First-principles data

Within HSE06-D3(BJ)//r2SCAN+rVV10, the reaction N-W(NtBu)2(NMe2)* + N2H4 → N-W(NtBu)2(NHNH2)* + HNMe2 (co-reactant's ligand exchange; following N-H* + W(NtBu)2(NMe2)2 → N-W(NtBu)2(NMe2)* + HNMe2; the grafted W is bonded to one NH of the surface) on β-Si₃N₄(0001) (NH₂: 6.0/nm², NH: 6.0/nm²) (in-plane supercell area of 1.50 nm²) is found to have a calculated gap between the highest occupied and lowest unoccupied levels of the unreacted thin slab (surface states included) of 4.07 eV, a pre-reaction HOMO level of the slab relative to E_vac of -4.93 eV, a position of the initial slab's lowest empty electronic state relative to E_vac of -0.86 eV, a calculated post-reaction bandgap of the thin slab with surface states included and any volatile product desorbed of 4.02 eV, an energy of the slab's highest occupied state with respect to vacuum after reaction and desorption of any gaseous byproduct of -4.92 eV and an E_LUMO of the reacted slab vs. vacuum (any gas-phase product removed) of -0.91 eV. Within HSE06-D3(BJ)//r2SCAN+rVV10, the etch step (*O)2Si(OH)2 + H2O(g) → (*O)Si(OH)3 + *OH (H2O breaking the Si-O back bond; once the site has reacted with 1 H2O) on amorphous Si₂N₂O surface bearing 1.7 NH₂ groups, 3.4 OH groups and 3.4 NH groups per square nanometer (scission of the 1.60 Å bond at the Si with starting Si-O bonds of 1.60, 1.63, 1.63 and 1.63 Å, in-plane cell area 1.18 nm²) (remark: its edge-sharing tetrahedra may be unusually reactive; one patch of a glass that a learned potential made; one site of one small amorphous model; the surface is metastable, as it has a lower form) is found to have a calculated band gap of the thin slab with adsorbed products, including surface states of 5.27 eV.